First-principles data

hexagonal YGaO₃ in P6₃cm, tellurium-for-gallium substitution (TeGa), 1/6 substitution by LMBJ -> highest spin moment of any atom 0.454 Bohr magnetons
tetragonal Ta₅Mo₄Pt in P4/mmm, (101) facet, d_slab = 6.3 Å by HISS -> workfunction 3.64 eV
trigonal RbMnVBr₆ in P312 by PBEsol -> elastic stiffness coefficient c13 10.55 GPa, elastic stiffness coefficient c33 16.85 GPa, elastic stiffness coefficient c44 5.80 GPa, highest spin moment of any atom 4.375 Bohr magnetons, νH 0.311, longitudinal acoustic velocity (polycrystalline average) 2.586 km/s
orthorhombic SrTiO₃ in Imma, nitrogen-for-oxygen substitution (NO) (5-fold site), x_N = 16.7% by mTASK -> net μ_spin per cell 1 Bohr magnetons, highest spin moment of any atom 0.661 Bohr magnetons
PtAg₃, film, in (112̄0) orientation,, t_film ≈ 8 Å, surface ∥ parent {110}_cubic by r2SCAN (remark: doubtful) -> N(E) within ~0.2 eV of EF 0.415 states/eV per atom
Sc3In2AlN6 in P-3m1, neutral In vacancy, 36-atom cell by DD-RSH-CAM (remark: doubtful: the moment doesn't fit the electron count, so bands are partly filled on this k-mesh) -> calculated largest eigenvalue gap in the neighborhood of the Fermi level 2.512 eV, calculated E_LUMO − E_HOMO 0.000 eV, net μ_spin per cell 0.778 Bohr magnetons, highest spin moment of any atom 0.163 Bohr magnetons
orthorhombic Pb₃SrO₄ in Cmmm by MACE-MPA-0 (machine-learned potential) -> E_form -1.53 eV atom⁻¹
cubic ZrPtNi₄ in F4̄3m, neutral interstitial nitrogen (Nᵢ), 24 atoms/cell by PBEsol -> N(E) within ~0.4 eV of EF 0.988 states/eV per atom
orthorhombic Fe₂PdAl₂B₂ in Cmmm, (100) facet, d_slab = 7.2 Å by HSE06 -> net spin moment 0.65 μB/atom
Mg3La3IrPd2 in P-62m by PBEsol -> E_form -0.59 eV atom⁻¹
cubic Y₂NiZn in Fm3̄m, (110) facet, d_slab = 7.3 Å by PBEsol -> N(E) within ~0.2 eV of EF 0.909 states/eV per atom
D019 WCo₃ by LDA (remark: doubtful: it includes the strain energy of another functional's geometry) -> E_form -0.14 eV atom⁻¹
orthorhombic Ti₄Al₃ in Cmmm, silicon-for-aluminum substitution (SiAl), 1/12 substitution by TM -> N(E) within ~0.4 eV of EF 0.653 states/eV per atom
monoclinic Bi₄Te₃SeS₂ in Cm by Hartree-Fock (remark: doubtful: it includes the strain energy of another functional's geometry) -> formation energy referenced to the C2/m phases of Bi₂Te₂S and Bi₂Se₂S 2.123 meV per atom
trigonal Hf₄Bi₂SbAs in P3̄m1, gallium-for-arsenic substitution (GaAs), 1/4 substitution by BEEF-vdW -> N(E) within ~0.4 eV of EF 0.411 states/eV per atom
tetragonal ZrGe₅N₈ in I4̄ by M06 -> calculated energy band gap 3.58 eV